DFT results

r²SCAN predicts that BeHgZnTe3 (Cm) has a ⟨d⟩ from the Be site to its 4 NNs of 2.483 Å.